First-principles data

Compound; Symmetry; Functional; Calculated band-gap energy [eV]
monoclinic PbAl2O4; P21/m; HSE06 hybrid DFT; 3.92